Formula, System, Method, Remark, Kinetic energy associated with the fragment's normal velocity at 98.5 fs [eV], Kinetic energy associated with the fragment's normal velocity at 118.93 fs [eV], Kinetic energy associated with the fragment's normal velocity at 139.96 fs [eV], Kinetic energy associated with the fragment's normal velocity at 161.51 fs [eV], Kinetic energy associated with the fragment's normal velocity at 185.34 fs [eV], Kinetic energy associated with the fragment's normal velocity at 208.08 fs [eV]
"a-HfO2 carrying 6.7 OH nm⁻², 6.7 nm⁻² of which were then replaced by F", "recoil ejection of HfF from the surface, collective outward surface-normal recoil of 25.7 eV on HfF with its co-shared ligands, 4 Hf-O, 2 Hf-F and 1 F-Hf substrate bonds, Hf 3.49 Å below the highest atom, 1.19 nm² cell, 0 K, one trajectory, ejecta = kicked atoms and ligands that came along, less those that separated", r²SCAN molecular dynamics, a learned potential made the glass, 6.21, 5.99, 5.65, 5.37, 4.55, 3.57